First-principles data

We ran r2SCAN+rVV10 on ZrSeS in No. 156 (remark: without LO-TO splitting) and found that its highest Γ-point phonon frequency is 312 1/cm. We ran r2SCAN+U+rVV10 on CoMn3O8 in No. 166 (remark: without LO-TO splitting) and found that its highest Γ-point phonon frequency is 637 1/cm. We ran r2SCAN meta-GGA on MgZrPt2Bi2 in I-42d (remark: without LO-TO splitting) and found that its highest Γ-point phonon frequency is 221 1/cm. When CoAsO4 in No. 109 is calculated with r2SCAN+U (remark: without LO-TO splitting), the highest Γ-point phonon frequency is 859 1/cm. We ran r2SCAN meta-GGA on La2BiO5 in No. 14 (remark: has imaginary modes; without LO-TO splitting) and found that its highest Γ-point phonon frequency is 596 1/cm. We ran r2SCAN+rVV10 on KMgSb in No. 129 (remark: without LO-TO splitting) and found that its highest Γ-point phonon frequency is 271 1/cm. When Ba2InAsSe5 in No. 36 is calculated with r2SCAN+rVV10 (remark: has imaginary modes; without LO-TO splitting), the highest Γ-point phonon frequency is 247 1/cm. We ran r2SCAN meta-GGA on ZnMnS2 in No. 156 (remark: without LO-TO splitting) and found that its highest Γ-point phonon frequency is 317 1/cm.